DFT results

Calculations on a C atom (in C9H17HfN2O3; bonded to 3 H and N; one of 3 alike) of the adsorbed product of the step O-Hf(C5H5)(NMe2)2* + O3 → O-Hf(C5H5)(NMe2)(NMeCH2-OOOH)* (earlier: HfCp(NMe2)3 binds at O-H and loses NMe2 as HNMe2) on α-cristobalite SiO$_2$(101) surface with 4.9 single silanol groups per nm² (adsorbate coverage of 0.61 per nm²) with r2SCAN+rVV10 (remark: the product may have lower forms) yield a min. C-H bond distance of 1.09 angstrom, a maximum C–H bond length of 1.10 angstrom, a d_C-N of 1.46 angstrom and a vertical position with respect to the top non-H surface atom prior to adsorption of 3.1 angstrom.
Calculations on a C atom (bonded to 3 H and N, and to Mo of the surface) of intact adsorbed Ta(NMe2)5 on clean Mo(110) surface (adsorbate coverage of 0.89 per nm²) with r2SCAN+rVV10 (remark: partly dissociated, with a bond stretched by over 18%; at best metastable, as a reacted form is lower) yield a min. C-H bond distance of 1.10 angstrom, a maximum C–H bond length of 1.13 angstrom, a d_C-N of 1.46 angstrom, a C(adsorbate)-Mo(surface) bond distance of 2.61 angstrom and a vertical position with respect to the top non-H surface atom prior to adsorption of 2.5 angstrom.
Calculations on a C atom (in C6H15O3Si; bonded to 2 H, O and C; one of 3 alike) of reacted Si(OEt)4 (split into C6H15O3Si (on O and Zn) and C2H5O (on Zn)) on bare amorphous InGaZnO4 (coverage 0.86 per nm²) with r2SCAN+rVV10 (remark: one small patch, and a learned potential made the glass; other products may be lower) yield a min. C-H bond distance of 1.09 angstrom, a maximum C–H bond length of 1.10 angstrom, a d_C-O of 1.44 angstrom, a bond length d(C-C) of 1.51 angstrom and a vertical position with respect to the top non-H surface atom prior to adsorption of 2.0 angstrom.
Calculations on a C atom (in C8H13HfO; bonded to 3 H and Hf, and to Hf of the surface) of the adsorbed product of the step O-H* + Hf(MeCp)2Me(OMe) → O-Hf(MeCp)Me(OMe)* + MeCpH on hydroxyl-covered monoclinic HfO$_2$($\bar{1}$11) with OH densities of 2.3 nm⁻² (terminal) and 2.3 nm⁻² (bridging) (adsorbate coverage of 0.76 per nm²) with r2SCAN+rVV10 (remark: the product may have lower forms) yield a min. C-H bond distance of 1.09 angstrom, a maximum C–H bond length of 1.10 angstrom, a d_C-Hf of 2.32 angstrom, a C(adsorbate)-Hf(surface) bond distance of 2.65 angstrom and a vertical position with respect to the top non-H surface atom prior to adsorption of 0.8 angstrom.
Calculations on a C atom (in CH3; bonded to 3 H, and to Al and 2 Ru of the surface; one of 2 alike) of reacted InMe3 (split into CH3In (on Al and Ru) and 2 × CH3 (on Al and Ru)) on bare RuAl(110) (coverage 1.00 per nm²) with r2SCAN+rVV10 (remark: other products may be lower) yield a min. C-H bond distance of 1.10 angstrom, a maximum C–H bond length of 1.13 angstrom, a C(adsorbate)-Al(surface) bond distance of 2.25 angstrom, a minimum C–Ru bond distance to the substrate of 2.27 angstrom, a d$_{max}$(C–Ru_surf) of 2.31 angstrom and a vertical position with respect to the top non-H surface atom prior to adsorption of 1.7 angstrom.
With r2SCAN+rVV10, we obtain for a C atom (in C2H7NOZr; bonded to 3 H and N; one of 2 alike) of the adsorbed product of the step (O)2Zr(NMe2)2* + H2O → (O)2Zr(NMe2)(OH)* + HNMe2 (earlier: Zr(NMe2)4 binds at O-H and loses NMe2 as HNMe2, then the grafted group loses NMe2 as HNMe2 to another O-H) on hydroxylated m-ZrO$_2$($\bar{1}$11) at a bridging OH coverage of 4.5 nm⁻² (adsorbate coverage of 0.75 per nm²) (remark: the product may have lower forms) a min. C-H bond distance of 1.09 angstrom, a maximum C–H bond length of 1.10 angstrom, a d_C-N of 1.47 angstrom and a vertical position with respect to the top non-H surface atom prior to adsorption of 1.8 angstrom.
Calculations on a C atom (in C2H5; bonded to 2 H and C, and to Al of the surface) of reacted GaEt3 (split into C4H10Ga (on Al and O) and C2H5 (on Al)) on bare, unpassivated (0001) surface of the α polymorph of Al$_2$O$_3$ (adsorbate coverage of 0.73 per nm²) with r2SCAN+rVV10 (remark: other products may be lower) yield a min. C-H bond distance of 1.09 angstrom, a maximum C–H bond length of 1.10 angstrom, a bond length d(C-C) of 1.54 angstrom, a C(adsorbate)-Al(surface) bond distance of 1.98 angstrom and a vertical position with respect to the top non-H surface atom prior to adsorption of 2.5 angstrom.
Calculations on a C atom (in CH3; bonded to 3 H, and to 3 Ru of the surface) of reacted AlHMe2 (split into CH4Al (on O and Ru) and CH3 (on Ru)) on Ru(0001)-(2×2) with 0.25 ML of O in hcp sites (adsorbate coverage of 0.99 per nm²) with r2SCAN+rVV10 (remark: other products may be lower) yield a min. C-H bond distance of 1.09 angstrom, a maximum C–H bond length of 1.14 angstrom, a minimum C–Ru bond distance to the substrate of 2.26 angstrom, a d$_{max}$(C–Ru_surf) of 2.41 angstrom and a vertical position with respect to the top non-H surface atom prior to adsorption of 0.6 angstrom.
Calculations on a C atom (in C13H17HfO; bonded to 3 H and O) of the adsorbed product of the step N-H* + Hf(MeCp)2Me(OMe) → N-Hf(MeCp)2(OMe)* + CH4 on β-Si3N4(0001) with 6.0 NH2 and 6.0 NH per nm² (coverage 0.67 per nm²) with r2SCAN+rVV10 (remark: the product may have lower forms) yield a min. C-H bond distance of 1.09 angstrom, a maximum C–H bond length of 1.10 angstrom, a d_C-O of 1.40 angstrom and a vertical position with respect to the top non-H surface atom prior to adsorption of 2.9 angstrom.
Calculations on a C atom (bonded to 3 H and Al; one of 2 alike) of intact adsorbed AlMe2Cl on O-covered Ir(111) (0.25 ML, fcc sites, 2×2) (adsorbate coverage of 0.98 per nm²) with r2SCAN+rVV10 (remark: at best metastable, as a reacted form is lower) yield a min. C-H bond distance of 1.09 angstrom, a maximum C–H bond length of 1.10 angstrom, a d_C-Al of 1.95 angstrom and a vertical position with respect to the top non-H surface atom prior to adsorption of 2.6 angstrom.
With r2SCAN+rVV10, we obtain for a C atom (bonded to 3 H and N; one of 2 alike) of intact adsorbed HNMe2 on bare Rh(111) (coverage 1.01 per nm²) a min. C-H bond distance of 1.09 angstrom, a maximum C–H bond length of 1.10 angstrom, a d_C-N of 1.47 angstrom and a vertical position with respect to the top non-H surface atom prior to adsorption of 2.9 angstrom.
Calculations on a C atom (in C5H16NSi2; bonded to 3 H and Si; one of 5 alike) of reacted SiMe3(NHSiMe3) (split into C5H16NSi2 (on W) and CH3 (on W)) on clean W(110) surface (adsorbate coverage of 0.88 per nm²) with r2SCAN+rVV10 (remark: other products may be lower) yield a min. C-H bond distance of 1.09 angstrom, a maximum C–H bond length of 1.10 angstrom, a d_C-Si of 1.90 angstrom and a vertical position with respect to the top non-H surface atom prior to adsorption of 3.2 angstrom.